| crystal | symmetry | case | theory | remark | result |
|---|---|---|---|---|---|
| amorphous Si₃N₄ bearing fluorine and NH in a rearranged geometry | - | recoil ejection of H from the surface, kick along the outward normal to the H atom, which has 1 H-N bond to the surface and is outermost, 1.16 nm² cell at 0 K | r2SCAN molecular dynamics | not checked against measurements; a learned potential made the glass | threshold recoil energy Eth 5.65 eV; ratio of the threshold recoil energy Tth to the fixed-atom removal energy E_rem 1.12 |
| NiSi₂ (nickel disilicide) | #225 | (331)-oriented surface, outer planes as cut: Si/Si/Ni/Si at depths of 0.0/0.6/0.9/1.2 Å | optB88-vdW//rev-vdW-DF2 | not checked against measurements; in this method the crystal is unstable against its neighbouring phases | surface energy per unit area (at mid-range chemical potentials) 1.3 J/m² |
| vapor-phase oxidative addition (OA) step IrCl(CO)₃ + NH₃ → IrH(NH₂)Cl(CO)₃ | - | - | ωB97X-D3(BJ) | - | change in entropy from reactants to products at 298 K and 1 bar -146.2 J/(mol K); ΔZPVE from reactants to products 3.4 kJ/mol |
| reduced-density amorphous InGaZnO₄ (ρ = 4.75 g cm⁻³) | - | In atom (bonded to 5 O at 2.06 to 2.37 Å), defect-free, quenched sample 6 | r2SCAN with semicore states | such values missed their lab check, which had only other elements; a learned potential made the glass | ¹¹⁵In quadrupolar coupling constant C_Q -188 MHz |